DFT results

Calculations on the (101) surface of Co3PdNi2 (space group P4/mmm) (7.3 Å film) with r²SCAN (remark: doubtful: it includes the strain energy of another functional's geometry) yield a γ_surf of 2.21 J m⁻².
With r²SCAN, we obtain for TiRhCu (space group Cmcm, no. 63) a DOS near EF (about ±0.4 eV) of 0.680 states/eV per atom.